First-principles data

alpha-quartz SiO2 in P3221, Ge on Si's site next to interstitial H, charge -1
functional: DFT-r2SCAN
remark: such values missed their lab check
initial-state O 1s core-level binding energy shift relative to the pristine crystal for an atom 1.3 Å from the defect center: -1.76 eV
initial-state O 1s core-level binding energy shift relative to the pristine crystal for an atom 1.7 Å from the defect center: -2.23 eV
initial-state O 1s core-level binding energy shift relative to the pristine crystal for an atom 1.8 Å from the defect center: -2.12 eV
initial-state O 1s core-level binding energy shift relative to the pristine crystal for an atom 2.1 Å from the defect center: -1.83 eV
initial-state Si 2p core-level binding energy shift relative to the pristine crystal for an atom 2.9 Å from the defect center: -1.25 eV
initial-state Si 2p ΔBE referenced to the defect-free host (1 atom, distance to defect center 3.2 Å, algebraic minimum over 2 nonequivalent sites at that distance): -1.43 eV

underdense amorphous InGaZnO₄ of density 5.24 g/cm³, O atom (bonded to 2 Ga and 1 Zn at 1.84 to 1.92 Å), pristine structure from quench run 6
functional: LAK on r2SCAN geometries
remark: such values missed their lab check; a learned potential made the glass
¹⁷O QCC (C_Q): 4.04 MHz

reaction Ru(acac)3(g) + 3/2 BH3(g) → Ru(s) + 3/2 BH2OC(CH3)(CHC(CH3)(O))(g) + 3/2 Hacac(g), Hacac: acetylacetone (enol), acac: acetylacetonate
functional: rev-vdW-DF2
remark: this method missed its lab check, putting depositions too far uphill
electronic reaction energy ΔEr: -3.78 eV
free energy change of the reaction at 200 °C, 1 bar of each gas: -4.16 eV
free energy change of the reaction at 300 °C, 1 bar of each gas: -4.26 eV
free energy change of the reaction at 400 °C, 1 bar of each gas: -4.35 eV